DFT results

Te-Ge-Si glass (20 at.% Ge and 13 at.% Si, balance Te)
functional: r2SCAN+rVV10
remark: a learned potential made the glass
density: 4.958 g/cm³
Young's modulus: 18.836 GPa
mean coordination: 2.667
mean bond length: 2.620 Å
formation energy: 0.043 eV/atom